zinc palladium fluoride ZnPdF4 (I-4) by DFT-r2SCAN -> energy above the hull (EAH) 126 meV atom⁻¹, E_coh 3.39 eV/atom, calculated density 5.15 g/cc
mercury gallium selenide HgGa2Se2 (R-3m) by r²SCAN+rVV10 -> occupied Se 4p band center relative to the valence band maximum -3.28 eV
BaAg5 (P6/mmm) by DFT-r2SCAN -> n(Ba 5p) per atom summed over filled states 6.0, DOS-weighted average of E − E_F over occupied Ba 5p states -14.15 eV, n(Ag 4d) per atom summed over filled states 9.9, DOS-weighted average of E − E_F over occupied Ag 4d states -4.89 eV
yttrium platinum boride YPt6B2 (P6/mmm) by DFT-r2SCAN -> wavelength of the dip in reflectivity 610 nm, reflectivity at the dip wavelength 49 %
intermetallic CaIn4Ga2 (Cmmm) by DFT-r2SCAN -> reflectivity for light of wavelength 450 nm 75 %, reflectivity for light of wavelength 550 nm 75 %, reflectivity for light of wavelength 633 nm 76 %, reflectivity for light of wavelength 650 nm 76 %
barium tin oxide BaSnO2 (P21/c) by DFT-r2SCAN -> electron effective mass along b 0.48 m_0, effective mass of electrons at an angle of 6° to the normal of the ab plane 0.59 m_0, effective mass of electrons at an angle of 6° to the crystallographic a axis 2.0 m_0
FrZnVP6O18 (P1) by r²SCAN+U -> E_f -2.44 eV/atom
Rb2CdSnO4 (I-4) by DFT-r2SCAN -> E_f -1.58 eV/atom